Simulation summary

Formula & Method & Remark & ΔE_ZPE for permeation through the sheet, starting from the adsorption site [eV] \\
\hline
one H atom on free-standing graphene with a six-atom hole (one ring) whose 6 rim atoms each carry one H & r²SCAN+rVV10 & changing places with one of the sheet's atoms may be far easier; changing places with one of the sheet's atoms is probably far easier & -0.25 \\